First-principles data

crystal  symmetry  system  functional  result
ordered Cd0.75Zn0.25O  No. 215  under biaxial strain of -1% in the (110) plane  HSE06  density 6.470 g/cm3; ⟨dNN⟩ 2.064 Å; shortest O–neighbor distance in the first coordination shell 1.990 Å; distance from oxygen to the furthest atom in its first coordination sphere 2.189 Å; εzz (z normal to the (110) plane) 1.152 %
AgTlTe  P-6m2  -  r2SCAN  density 7.859 g/cm3; ⟨dNN⟩ 3.042 Å; lattice constant a 4.761 Å; c 4.735 Å; minimum distance from Ag to any other atom 2.749 Å
PtGa2S4  C2/m  -  rVV10  density 5.108 g/cm3; ⟨dNN⟩ 2.370 Å; lattice constant a 6.458 Å; lattice parameter b 3.843 Å; c 12.14 Å; conventional unit cell angle β 93.07 degrees
Na2HgSnSSe3  No. 8  -  PBEsol  density 4.485 g/cm3; ⟨dNN⟩ 2.558 Å; lattice constant a 8.252 Å; lattice parameter b 8.392 Å; c 7.844 Å; conventional unit cell angle β 120.2 degrees